GGA-PBEsol run on HfO2 in the tetragonal P42/nmc phase with 6.25% aluminum and 6.25% vanadium substitution on the cation sublattice, zero external stress, random alloy modelled by one Hf28Al2V2O64 SQS (remark: not checked against measurements; the tetragonal cell is distorted, and is tetragonal only on average) finished: mean optical permittivity = 5.17
scalar-relativistic Hartree-Fock run on an isolated pair of neutral Ti and Sb atoms, lowest electronic state found, head-on collision, by centre-of-mass energy (remark: not checked against measurements) finished: distance of closest approach (at 1000 eV) = 0.610 Å, distance of closest approach (at 3000 eV) = 0.4233 Å